First-principles data

When NH3F8 (R3m) is calculated with the Bethe-Salpeter equation for an X-ray absorption spectrum (on r2SCAN's bands), the N K-edge XANES first-peak cross section (BSE) is 28.614 Mb.
We ran r²SCAN on Mo5Re3 (P42/nnm) and found that its volumetric mass density is 13.97 g cm⁻³, its energy relative to competing phases is 24 meV per atom, its crystal binding energy relative to isolated atoms is 6.34 eV atom⁻¹ and its density of states at the Fermi energy is 0.87 per eV per atom.
When LiSc2AuSn2 (P-4m2) is calculated with r2SCAN+rVV10, the volumetric mass density is 6.78 g cm⁻³, the crystal binding energy relative to isolated atoms is 3.98 eV atom⁻¹ and the density of states at the Fermi energy is 0.267 per eV per atom.
We ran r²SCAN on AgBiO2 (P21/m) and found that its atomic volume is 17.9 Å^3/atom.
We ran vdW-DF-cx on TlHS (Pnma) and found that its volumetric mass density is 6.43 g cm⁻³.
We ran r²SCAN on V3GeN (Cmcm) and found that its Fermi velocity (RMS average) is 2.67 10⁵ m/s.
We ran r²SCAN on Y2Be3Si9O24 (P6/m) and found that its bulk modulus B is 143 GPa, its shear modulus is 60 GPa and its tensile modulus is 157 GPa.
When Bi2SeS2 (P-3m1) is calculated with r2SCAN+rVV10, the enthalpy of formation is -0.41 eV atom⁻¹.
We ran DD-RSH-CAM with spin-orbit coupling on RbLi2AcF6 (P4/mmm) and found that its computed band gap is 12.12 eV.
We ran r²SCAN on LuBi2ReO8 (P1) and found that its magnetic moment per atom is 0.00 μB per atom.
We ran r²SCAN on AgFeSe2 (Pmc21) and found that its max. atomic moment is 3.44 Bohr magnetons, its saturation magnetic polarisation Js is 0.00 T and its energy of the lowest non-ferromagnetic order relative to the ferromagnetic state is -437 meV per magnetic atom.
We ran r²SCAN on Ag8O3 (P-3m1) and found that its enthalpy of formation is -0.07 eV atom⁻¹.
When CsPd2P2 (P4/mmm) is calculated with r²SCAN, the atomic volume is 24.4 Å^3/atom.
We ran r2SCAN+rVV10 on Al2SbP (I-42d) and found that its volumetric mass density is 3.52 g cm⁻³ and its crystal binding energy relative to isolated atoms is 3.90 eV atom⁻¹.
We ran r²SCAN on NaHSe (P63mc) and found that its atomic volume is 29.8 Å^3/atom.
We ran a calculation of effective masses (r2SCAN on HSE06's structure, without spin-orbit coupling) on KSbO2 (C2/c) and found that its lowest hole effective mass in any crystal direction is 0.97 m0, its mh* along the heaviest direction is 11.09 m0, its energy separation between the highest and second-highest valence bands at the VBM k-point is 1.29 eV, its minimum energy separation to the next conduction band for states near the CBM is 1.55 eV, its minimum splitting between the top two valence bands near the VBM is 1.01 eV and its magnitude of the exchange splitting of the conduction band edge is 0.00 eV.